compound, space group, system, method, calculated energy band gap [eV]
AuCuAl2Se4, I-4, +1.12% shear strain between [100] and [001], SCAN, 0.90